Calculated properties

SnCdCu2S2Te2 (Fmm2), under 1 GPa by r²SCAN -> distance from tin to the furthest atom in its first coordination sphere 2.733 Å, (V − V_0)/V_0 -1.660 %
SnGa2Sr3Si (Imm2) by r²SCAN -> distance from tin to the furthest atom in its first coordination sphere 2.665 Å
Sn3Ca2O8 (C2/m), uniaxially strained by +1% along [010] by r²SCAN -> distance from tin to the furthest atom in its first coordination sphere 2.174 Å, mean transverse normal strain -0.306 %
Si2CSn (Fmm2), +1.5% biaxial strain parallel to (010) by r²SCAN -> distance from tin to the furthest atom in its first coordination sphere 2.251 Å, (010) out-of-plane strain -0.818 %